Calculated properties

## BaSrNb2O6 (Fm-3m), at 5 GPa
TM results
volume: 13.2 Å³/atom